With r²SCAN, we obtain for SrEu2(PO4)2 in R-3m an electron DOS effective mass of 2.3 m_0, a conduction-band effective DOS at room temperature of 8.9e+19 cm⁻³, a gap to the next-higher conduction band in the same spin channel of 0.00 eV, an energy of the opposite-spin conduction band minimum above the CBM of 0.68 eV and a VB1–VB2 splitting in the spin channel of the VBM of 0.00 eV.
Calculations on Ti3Mo2In in P4/mmm with r²SCAN yield a color coordinate L* of 78, a CIELAB a* of 1, a colour coordinate b* of 0.00 and a chroma in the CIE L*a*b* colour space of 1.
Calculations on ordered Li2Mg0.5Zn0.5Pt in P-4m2 with r²SCAN yield a real part ε_1 of the complex permittivity for 633 nm light of -14 and an imaginary dielectric function ε_2(633 nm) of 12.
Calculations on Ca2PtIn6 in P-3m1 with r²SCAN yield an average Bader volume of Ca of 15.7 Å³, an average Bader volume of Pt of 28.1 Å³ and an average Bader volume of In of 27.3 Å³.